First-principles data

* Mg5Pd4Pt in #123: HSE06 (remark: doubtful: it includes the strain energy of another functional's geometry) heat of formation -0.90 eV atom⁻¹
* 3R-niobium disulfide in #160: GFN1-xTB (tight binding) (remark: doubtful: it relaxed to a cell whose proportions differ from the given one's by over 8%) DOS near EF (about ±0.2 eV) 1.407 states/eV per atom, average vF 1.155 10⁵ m/s, elastic tensor component C11 105.9 GPa, elastic tensor component C12 40.82 GPa, elastic tensor component C13 22.41 GPa, elastic tensor component C33 159.5 GPa
* Br2K4O in #139, +3% uniaxial strain along [110]: r2SCAN average electron effective mass 0.42 m0
* FeCo10Ni in Pmm2: LDA computed electronic band gap 0.00 eV
* Li8Mg in #139: HSE06 average volume per atom 20.5 Å3/atom
* ordered AlP0.625Sb0.375 in #38: LDA directionally averaged hole effective mass (harmonic mean) 0.339 m0
* β-PbO in Pbcm: rev-vdW-DF2 average electron effective mass 0.33 m0
* BaBi2 in #227: r2SCAN computed electronic band gap 0.00 eV
* Cu3Ga2Pt2 in #160: PET-OMAD-S (machine-learned potential) heat of formation -0.14 eV atom⁻¹
* NiMoH6 in R-3m: PBEsol (remark: without LO-TO splitting) ω_max(Γ) 1676 cm-1
* BSbSe in #166: r2SCAN+rVV10 lattice constant a 3.478 Å, lattice constant c 32.74 Å, crystal density 6.145 g/cc, avg. NN distance rNN 2.472 Å
* FeAs3O7 in C2221: HSE12 (remark: not the ground state) net spin moment 0.09 Bohr magnetons per atom
* strontium peroxide in #139, -1% uniaxial strain along [100]: r2SCAN energy relative to the unstrained structure 0.625 meV per atom, uniaxial tensile stress (negative in compression) -1.462 GPa
* C2Cl4N3P in #63, at 1.5 GPa: MS0 (remark: doubtful) average electron effective mass 3.44 m0
* Al2F8Hf in #12, +2% biaxial strain in the (010) plane, other dimensions held: G0W0+BSE binding energy of the lowest zero-momentum exciton 1.544 eV, excitation energy of the lowest-lying bright excitonic state 5.139 eV, n(589 nm) with excitonic effects 1.551
* FeHf2Ir3 in #65: LDA net spin moment 0.30 Bohr magnetons per atom
* strontium hexafluorozirconate in #225: ωB97X computed electronic band gap 14.15 eV
* Ga2TiZn in #123: HSE06 Debye temperature from elastic constants 438.9 K
* Pb2SSnSrTe3 in #6, on the lattice of CaPb2SnTe3S: LDA (remark: doubtful) directionally averaged hole effective mass (harmonic mean) 0.121 m0
* Zn2SSe in I-42d: PBEsol elastic tensor component C33 97.57 GPa, elastic tensor component C44 43.80 GPa, Poisson's ratio (Voigt–Reuss–Hill average) 0.308, polycrystalline longitudinal sound velocity 4.847 km/s, shear sound speed (polycrystalline) 2.552 km/s, Debye temperature from elastic constants 309.1 K
* GeSi5 in #156, -1.2% uniaxial strain along [11-20]: B3LYP computed direct band gap 2.059 eV
* Al6CoNiPt2 in #6: WC DOS near EF (about ±0.2 eV) 0.313 states/eV per atom
* Cl2GaI2Y in #2, +2% biaxial strain in the (001) plane: r2SCAN+rVV10 (remark: doubtful) average electron effective mass 1.34 m0
* KTlI2 in R-3m, at 2 GPa: PBEsol average volume per atom 38.0 Å3/atom
* CoNi3Si8 in #65: SevenNet-l3i5 (machine-learned potential) average volume per atom 13.2 Å3/atom
* BaSr4Ca in Amm2: r2SCAN+SOC (remark: doubtful: it includes the strain energy of another functional's geometry) heat of formation 0.02 eV atom⁻¹
* GeSiY in #194: WC (remark: doubtful) DOS near EF (about ±0.2 eV) 0.501 states/eV per atom
* germanium carbide in #160: CHGNet 0.3.0 (machine-learned potential) average volume per atom 12.2 Å3/atom
* ordered AlP0.5Sb0.5 in #43, I-4 order: HSE06 computed electronic band gap 1.81 eV
* LaS4V in #88: PET-OMAD-S (machine-learned potential) (remark: without LO-TO splitting) ω_max(Γ) 468 cm-1
* HInSe in #2: HSE06+D3(BJ) computed electronic band gap 2.16 eV
* ordered Rb0.8K0.2H in #166: HSEsol computed direct band gap 3.823 eV